DFT results

1. film of Ni3Pt on HfSiO4: r²SCAN with HSE06 band edges (remark: a learned potential made the glass; doubtful) Schottky barrier to the valence band 4.05 eV
2. SnO2(100) (P4_2/mnm) with an Ag2MoO4(110) (Fd-3m) overlayer: r²SCAN+rVV10 interfacial work of separation 1.07 J/m^2, shortest interfacial contact distance 2.06 Å, interface dipole (ID) -0.537 eV
3. HfS2/MoSeS van der Waals heterostructure: r²SCAN+rVV10 with HSE06 band edges (remark: this method failed a lab check: barrier for holes) valence band offset Ev(MoSeS) − Ev(HfS2) 0.574 eV
4. amorphous SiO2/HfO2 with a mixed-oxide dipole layer (75% Dy, 25% Cs): r²SCAN (remark: a learned potential made the glass) threshold voltage shift -0.760 V, Δt (thickness added to the stack) 2.88 Å, energy difference ΔE per cation relative to the parent oxide crystal -0.507 eV
5. Ge(100) (Fd-3m) with a SiS2(010) (Ibam) overlayer: r²SCAN+rVV10 interfacial work of separation 0.280 J/m^2, shortest interfacial contact distance 3.17 Å, interface dipole (ID) -0.359 eV
6. Ga on Cd2SeTe(001): r²SCAN with HSE06 band edges (remark: this method failed a lab check: a barrier's change between two contacts on one III–V crystal; this method failed a lab check: a barrier's change between two nitrides or other such compounds on Si or Ge) Schottky barrier to the conduction band -0.0877 eV, Schottky barrier to the valence band 1.18 eV
7. CdCl2/MoO3 van der Waals heterostructure: r²SCAN+rVV10 with HSE06 band edges conduction band offset Ec(CdCl2) − Ec(MoO3) 3.02 eV
8. Ag(111) (Fm-3m) on AgAlTe2(110) (I-42d), coincidence cell 2: r²SCAN+rVV10 with HSE06 band edges (remark: this method failed a lab check: a barrier's change between two metals on one substrate) Schottky barrier to the conduction band 1.02 eV, Schottky barrier to the valence band 0.943 eV
9. YScO3/SrTiO3 heterostructure (substrate: YAl0.25Lu0.75O3(001)): a dielectric-dependent hybrid with spin–orbit coupling (remark: this method failed a lab check: barrier for electrons) conduction band offset Ec(SrTiO3) − Ec(YScO3) -2.92 eV
10. CoSn2(101) (I4/mcm) with a Co(110) (Fm-3m) overlayer: r²SCAN+rVV10 interfacial work of separation 3.02 J/m^2, shortest interfacial contact distance 2.32 Å, CPD 0.122 eV
11. Im-3m V(100) on I4/mmm Ba2SnO4(001): r²SCAN+rVV10 (remark: this method failed a lab check: work of separation) interfacial work of separation 1.31 J/m^2
12. PtTe2 on GaSe: HSE06 with r²SCAN's spin-orbit shift calculated energy gap of GaSe 2.98 eV, calculated energy gap of PtTe2 0.646 eV
13. SrGa2Si2O8 (Pnma, orthorhombic): HSE06 calculated Eg (direct) 5.87 eV, calculated SOC-corrected band gap 5.87 eV
14. film of Pt3Os on HfSiO4: r²SCAN with HSE06 band edges (remark: a learned potential made the glass; doubtful) Schottky barrier to the valence band 3.62 eV
15. Ag2SO4(011) (Fddd) with a SiGe(110) (F-43m) overlayer: r²SCAN+rVV10 interfacial work of separation 1.46 J/m^2, shortest interfacial contact distance 1.75 Å, interface dipole (ID) 1.09 eV
16. 1L-ZrS3 supported on TaC(100): r²SCAN+rVV10 ideal work of separation (unrelaxed) 0.791 J/m^2, interfacial separation d_int 2.95 Å, contact work function 3.67 eV, vacuum level with the sheet relative to that without it 1.00 eV
17. Ba2ZnN2(110) (I4/mmm) with a Ca2SnO4(010) (Pbam) overlayer: r²SCAN+rVV10 interfacial work of separation 1.59 J/m^2, shortest interfacial contact distance 2.21 Å, interface dipole (ID) 2.26 eV
18. PbZrO3/KTaO3 heterostructure (substrate: Sr0.5Pb0.5Hf0.5Sn0.5O3(001)): a dielectric-dependent hybrid with spin–orbit coupling (remark: this method failed a lab check: barrier for electrons) conduction band offset Ec(KTaO3) − Ec(PbZrO3) -0.689 eV
19. 1L-MoTe2 supported on Bi(01-12): r²SCAN+rVV10 with HSE06 band edges (remark: this method failed a lab check: a barrier's change between two contacts, against spectra) Schottky barrier to the conduction band 0.489 eV, Schottky barrier to the valence band 0.887 eV
20. ZnGeN2(010) (Pna2_1) with a Nb5Ge3(101) (I4/mcm) overlayer: r²SCAN+rVV10 shortest interfacial contact distance 2.05 Å, interface dipole (ID) -0.520 eV
21. CdxMg1−xTe (x = 0.3125)/MgTe heterostructure (substrate: Cd0.8125Mg0.1875Te(110)): HSE06 with spin–orbit coupling conduction band offset Ec(MgTe) − Ec(Cd0.3125Mg0.6875Te) 0.376 eV, valence band offset Ev(Cd0.3125Mg0.6875Te) − Ev(MgTe) 0.225 eV, calculated energy gap of Cd0.3125Mg0.6875Te 2.31 eV, calculated energy gap of MgTe 2.91 eV
22. Cu(001) on top of anatase-type TiO2(101): r²SCAN+rVV10 with HSE06 band edges Schottky barrier to the conduction band 0.155 eV
23. F-43m BN(100) on Fm-3m CrN(100): r²SCAN+rVV10 interfacial work of separation 1.93 J/m^2, shortest interfacial contact distance 1.49 Å, interface dipole (ID) 1.08 eV
24. ScFe2Si2 (Pbcm): r²SCAN D_calc 5.37 g cm⁻³, decomposition energy (negative if stable) -45 meV/atom, cohesion energy 5.11 eV/atom
25. I4/m Ta4N5(001) on P213 CoSi(100): r²SCAN+rVV10 interfacial work of separation 2.90 J/m^2, shortest interfacial contact distance 1.88 Å, CPD -1.69 eV
26. BiF3(010) (Pnma)/BaHCl(001) (P4/nmm) heterojunction: r²SCAN+rVV10 with HSE06 band edges valence band offset Ev(BiF3) − Ev(BaHCl) -3.00 eV
27. Fm-3m Pd(111) on P3221 SiO2(01-11): r²SCAN+rVV10 (remark: this method failed a lab check: work of separation) interfacial work of separation 1.11 J/m^2
28. SrCO3(100) (Pnma) with an IrF3(0001) (R-3c) overlayer: r²SCAN+rVV10 interfacial work of separation 1.48 J/m^2, shortest interfacial contact distance 2.01 Å, interface dipole (ID) 2.39 eV
29. Al4C3(0001) (R-3m) with a BaO(100) (Fm-3m) overlayer: r²SCAN+rVV10 interfacial work of separation 0.966 J/m^2, shortest interfacial contact distance 1.91 Å, interface dipole (ID) -2.07 eV
30. NaInSe2(10-14) (R-3m) with an Ac(100) (Fm-3m) overlayer: r²SCAN+rVV10 shortest interfacial contact distance 3.20 Å, interface dipole (ID) -1.22 eV
31. BN(110) (F-43m)/BaF2(110) (Fm-3m) heterojunction: r²SCAN+rVV10 with HSE06 band edges valence band offset Ev(BN) − Ev(BaF2) 3.47 eV, conduction band offset Ec(BN) − Ec(BaF2) 0.422 eV
32. GaAs(110) (F-43m)/SiO2(100) (P4_12_12) heterojunction: r²SCAN+rVV10 with HSE06 band edges valence band offset Ev(GaAs) − Ev(SiO2) 3.43 eV, conduction band offset Ec(GaAs) − Ec(SiO2) -2.81 eV